crystal, symmetry, theory, ΔHf [eV per atom]
ordered TaNbVAs0.5P2.5, "Cm, no. 8", PBEsol, -0.9
Pd4Sn, "Cmmm, no. 65", vdW-DF, -0.2